Computed values

compound & symmetry & case & functional & remark & result \\
\hline
In-Ga-Zn oxide (amorphous, 2:1:3 metal atomic ratio) & - & O atom (bonded to 2 In and 2 Zn; 2.68 Å from the defect) at an O vacancy holding two H (charge 0; as two H on metals; the missing O was bonded to 1 Ga and 3 Zn; nearest metals Zn at 1.9 Å, Zn at 2.0 Å, Zn at 2.5 Å, Ga at 3.2 Å and Zn at 3.3 Å) & r2SCAN & not checked against measurements; a learned potential made the glass; with the core hole its sign may differ & initial-state chemical shift of the O 1s binding energy from its mean in the defect-free film -0.48 eV; defect-induced initial-state shift in the O 1s binding energy of the same atom -0.14 eV \\
4H-SiC & P63mc & Mg on Si's site next to O on C's site, 4H polytype, charge +1, spin 1/2, on the hexagonal site of C and the quasi-cubic site of Si, about C1 symmetry, nucleus: C with 4 Si at 1.88 to 1.90 Å, 2.89 Å from the atom with the most spin, the higher in isotropic coupling's size of 2 such & HSE06 & - & smallest-magnitude principal value of the ¹³C hyperfine tensor 7.23 MHz; ¹³C hyperfine tensor eigenvalue with the second-largest absolute value 7.36 MHz; principal ¹³C hyperfine coupling constant of largest magnitude 27.0 MHz; core contribution to A_iso(¹³C) -7.11 MHz \\